Au4In [I4/m, No. 87] by PET-OMat-S (machine-learned potential) -> heat of formation -0.11 eV atom⁻¹
U4ReOsAl6 [P-3m1, No. 164], (10-10) slab, 13.6 Å thick film by PBEsol -> electronic density of states near the Fermi level (within about 0.2 eV) 1.574 states/eV per atom, spin polarization P close to the Fermi level 11.90 %, largest single-site spin moment (m_max) 0.969 Bohr magnetons
Nb3WAl2C2 [P3m1, No. 156], carbon-site phosphorus (next to 6 Nb), 1/8 substitution by r2SCAN -> electronic density of states near the Fermi level (within about 0.4 eV) 0.385 states/eV per atom
LaNbO4 [P2/c, No. 13], neutral vacant niobium site, supercell of 24 atoms by PBEsol+SOC -> total magnetic moment per cell 4.985 Bohr magnetons, largest single-site spin moment (m_max) 0.710 Bohr magnetons, maximum on-site orbital magnetic moment (absolute value) 0.003 Bohr magnetons
BaAu2GaAl [P4/nmm], (100) surface, 6.9 Å film by r2SCAN -> specific surface energy 0.76 J m-2
Ag2HgSnS3Te [Cm, No. 8], (010) slab, 8.2 Å thick film by PBEsol -> electron affinity (EA) 4.51 eV
ThCd2 [P6/mmm, No. 191] by HSE06 -> calculated bandgap energy 0.00 eV
Sr2YTaO6 [P2_1/c, No. 14], (010) slab, 5.9 Å thick film by HSE06 -> ionization potential (IP) 5.84 eV
CdCoO2 [P4/mmm] by r²SCAN+SOC -> electronic density of states near the Fermi level (within about 0.4 eV) 0.357 states/eV per atom, largest single-site spin moment (m_max) 2.681 Bohr magnetons, maximum on-site orbital magnetic moment (absolute value) 0.030 Bohr magnetons
LaAgGa2Al [I-4m2, No. 119], (100) slab, 8.5 Å thick film by r2SCAN -> specific surface energy 1.26 J m-2
HfTiSnS6 [R3] by r²SCAN+D3(BJ) -> V/N 21.7 Å³/atom
Ca3PtGa3Sn2 [P31m, No. 157], tin-site bismuth, 1/6 substitution by r2SCAN -> electronic density of states near the Fermi level (within about 0.4 eV) 0.288 states/eV per atom
PtTiNb2S8 [P3m1, No. 156], neutral vacant niobium site (site 1 of 2), 36-atom supercell, elemental reference states by BEEF-vdW (remark: doubtful: it includes the strain energy of another functional's geometry) -> defect formation energy 4.86 eV
Hf2Pt3S7Se3, neutral Pt-on-Hf antisite (next to 1 S and 5 Se) in a sheet, 30-atom cell by PBEsol (remark: doubtful) -> electron affinity (EA) 4.74 eV
GeSi2 [Pmna, No. 53], (001) slab, 11.0 Å thick hydrogen-passivated film by r2SCAN -> ionization potential (IP) 4.83 eV
Zr2Ir6B [Fm-3m, No. 225], (111) slab, 9.3 Å thick film by PBEsol -> WF 5.23 eV